Calculated properties

We ran scalar-relativistic r²SCAN on the Si–Ta pair (neutral atoms, isolated) (lowest unrestricted SCF solution located) and found that its ⟨S²⟩(R = 1.2 Å) is 3.76, its ⟨S²⟩(R = 1.3 Å) is 3.76, its ⟨S²⟩(R = 1.4 Å) is 3.77, its ⟨S²⟩(R = 1.5 Å) is 3.77, its ⟨S²⟩(R = 1.6 Å) is 3.77 and its ⟨S²⟩(R = 1.8 Å) is 3.78.
When the gas-phase reaction ZrMe4 → ZrMe3 + Me is calculated with a collision-limit estimate on PBE0-D3(BJ) (remark: not checked against measurements), the log10 k<sub>∞</sub> (s⁻¹), upper bound, 200 °C is -15.2, the log10 k<sub>∞</sub> (s⁻¹), upper bound, 300 °C is -9.3 and the log10 k<sub>∞</sub> (s⁻¹), upper bound, 400 °C is -5.2.
We ran harmonic transition-state theory on rev-vdW-DF2 on the reaction AlH(acac)* → Al(acac)* + H* on Rh(111) (acac: acetylacetonate) (remark: this method missed its lab check on barriers) and found that its log10(k<sub>f</sub>/s⁻¹) at 200 °C is 12.9, its log10(k<sub>f</sub>/s⁻¹) at 300 °C is 13.0, its log10(k<sub>f</sub>/s⁻¹) at 400 °C is 13.1 and its log10 of the reverse rate constant in s⁻¹ at 300 °C, per site at unit coverages is 13.0.
We ran r2SCAN meta-GGA on an O atom (bonded to 1 In, 1 Ga and 1 Zn; 3.81 Å from the defect) at an O vacancy holding one H (charge -1; as H on metal; the missing O was bonded to 1 In and 3 Zn; nearest metals In at 1.4 Å, Zn at 2.2 Å, Zn at 2.4 Å, Zn at 3.0 Å and In at 3.2 Å) in non-crystalline InGaZnO<sub>4</sub> (remark: such values missed their lab check; a learned potential made the glass; metals trap two of the electrons, and in HSE06 such forms are almost never as stable as charge +1; includes a lasting rearrangement of the glass; the sign means little, as η is near 1) and found that its ¹⁷O quadrupolar coupling constant C_Q is 4.25 MHz and its asymmetry parameter η of the electric field gradient tensor is 0.98.
We ran a mean-field microkinetic model on optB88-vdW//rev-vdW-DF2 (worse than guessing on published processes) on thermal ALD of CuAl2 on Al-terminated θ-CuAl2(001) from [Cu(iPr-amd)]2, then AlH3(N(CH3)3) (doses: 10 Pa for 2 s then 100 Pa for 10 s, with 5 s purges, iPr-amd: N,N'-diisopropylacetamidinate) (remark: this model missed its lab check; the precursor already loosens a ligand as it lands; the model has no sink for the precursor's carbon, so any that stays limits growth; saturation is unsure, as dense layers rebuild the surface; no growth of CuAl2, with solid AlN favoured; that may be false, as this functional puts deposition too far uphill; the co-reactant alone keeps depositing its own metal; a gap in growth may be false, as a full layer can jam in the model) and found that its net GPC (Al, 100 °C) is 0.00 atoms/nm², its net GPC (Cu, 100 °C) is 0.00 atoms/nm², its net GPC (Al, 200 °C) is 0.00 atoms/nm² and its net GPC (Cu, 200 °C) is 0.00 atoms/nm².
We ran DFT (PBEsol) on the Σ75 (7-51)[11-2] symmetric tilt grain boundary in rock-salt HfN (remark: not checked against measurements) and found that its work of separation of the interface is 3.28 J m-2.
When an isolated pair of neutral Cd and In atoms (lowest electronic state found, relative to the separate atoms) is calculated with scalar-relativistic ωB97M-V (remark: not checked against measurements), the interaction energy at a separation of 2.4 Å is 0.592 eV, the interaction energy at a separation of 2.6 Å is 0.072 eV and the interaction energy at a separation of 2.8 Å is -0.143 eV.
When an O atom (bonded to 3 In at 2.05 to 2.09 Å) in amorphous In-Ga-Zn oxide (In:Ga:Zn = 10:1:1) (defect-free, quenched sample 2) is calculated with LAK on r²SCAN geometries (remark: such values missed their lab check; a learned potential made the glass), the ¹⁷O quadrupolar coupling constant C_Q is 4.60 MHz.
We ran HSE06 hybrid DFT on interstitial O in amorphous In-Ga-Zn oxide (In:Ga:Zn = 2:1:1) (at a site where it rests at charge 0 as a peroxide ion, with O bonded to In at 2.18 Å, Ga at 2.19 Å, In at 2.24 Å, and O bonded to In at 2.11 Å, Fermi level at the conduction band minimum, against ½O2) (remark: a learned potential made the glass; not checked against measurements, and a related check on crystals missed; one site in one model) and found that its E^f (q = 0) is 0.87 eV and its E^f (q = -2) is -0.70 eV.
We ran DFT-LDA on a WS<sub>2</sub>/MoS<sub>2</sub>/WS<sub>2</sub> sandwich structure in the AbA/BcB/CbC configuration (bottom/middle/top) (sites labeled bottom to top, uppercase for anions and lowercase for cations, strained to the same lattice parameter) (remark: not checked against measurements) and found that its lattice parameter a is 3.127 Å, its change in electrostatic potential from the bottom vacuum to the top vacuum is -83.6 mV and its out-of-plane dipole moment per unit area P_2D (positive upward) is -0.740 pC/m.
We ran rev-vdW-DF2 on the reaction H2* + Br* → HBr* + H* on N-terminated ε-TaN(10-11) (remark: the barrier may be too low, as DFT didn't follow the whole path; a reactant or product has no intact minimum) and found that its stretched H–H distance of the dissociating bond in the transition state is 1.58 Å, its d(H–Br) at the transition state for the incipient bond is 1.89 Å, its abs(ν<sub>imag</sub>) at the TS, rigid slab is 417 cm-1 and its net Bader charge on the adsorbate in the activated complex is -0.20 e.
When a vacancy of N next to a vacancy of Si in β-Si3N4 (space group P63/m) (on the N site with 3 Si neighbours at a mean 1.73 Å, net spin 1 μB at charge -2 and 0 μB at charge -3) is calculated with DD-r²SCAN (remark: one charge is never the lowest (negative U); from an extrapolated curve; such barriers missed their lab check, and real ones can be far lower), the classical h⁺ capture barrier (CCD curve crossing, q<sub>initial</sub> = -3) is 1.96 eV.
We ran r²SCAN + T-matrix and Boltzmann transport on As on O's site in wurtzite ZnO (space group P63mc) (neutral, 1 unpaired electron, averaged over directions) (remark: this method missed its lab check; leaves out scattering by the defect's spin or reorientation) and found that its defect concentration at which κ<sub>latt</sub>(300 K) is 10% below its defect-free value is 5.6e+18 cm⁻³ and its defect concentration at which κ<sub>latt</sub>(300 K) is 50% below its defect-free value is 1e+20 cm⁻³.
We ran one-shot HSE06 on r²SCAN+rVV10 orbitals and geometries on a substrate-free HfO<sub>2</sub> film 10 cation layers thick, cut parallel to the (111) plane of the monoclinic P21/c crystal (bare surfaces) (remark: this method missed its lab check; the k-mesh can miss a band edge) and found that its ionization energy from the bulk VBM averaged over both surfaces is 8.13 eV.
We ran r²SCAN+rVV10 on Nb_S in free-standing monolayer 2H-MoS<sub>2</sub> and found that its equilibrium charge state at midgap is 0.00 e.
When the reaction Si-H + HF → Si-F + H2 of one molecule with one Si-H bond in amorphous H<sub>12</sub>Si<sub>108</sub> (a-Si:H, 10 at.% H) (at the bond with the lowest TS energy found) is calculated with PBE0-D3(BJ) on r²SCAN+rVV10 geometries (remark: barely checked against measurements; a learned potential made the glass; probably about 0.2 eV too low, to judge by coupled cluster on molecules), the energy barrier relative to the most stable pre-reaction complex at the bond is 1.39 eV.